Calculated properties

B3LYP-D4/C-PCM run on third transition state in the aqueous cleavage of the Si-Si bond of SiF3-SiH(SiH3)2 (a cluster model of silicon) by F⁻, 3 further explicit waters, etchant at 1 mol/L, associative path; at this point: Si-Si breaks finished: length of the Si–Si bond to the leaving group = 3.481 Å, imag. freq. (abs. value) = 48 cm^-1